Calculated properties

sapphire (Al<sub>2</sub>O<sub>3</sub>), carbon substitutional on oxygen next to a carbon substitutional on oxygen, charge 0, spin 1, about C1 symmetry, nucleus: Al with 5 O at 1.86 to 2.01 Å and 1 C at 1.98 Å, 1.98 Å from the atom with the most spin, mean of 2 alike | PBEsol on HSE06 geometries | ²⁷Al quadrupolar coupling constant -7.14 MHz | spin-up minus spin-down electron count in the atom's Voronoi cell 0.068 electrons
AlN, iron substitutional on aluminum, charge +1, spin 2, about C3v symmetry, nucleus: Al with 4 N at 1.89 to 1.90 Å, 4.36 Å from the atom with the most spin, mean of 3 alike | DD-PBE0 on HSE06 geometries | ²⁷Al quadrupolar coupling constant 2.00 MHz | spin-up minus spin-down electron count in the atom's Voronoi cell 0.000 electrons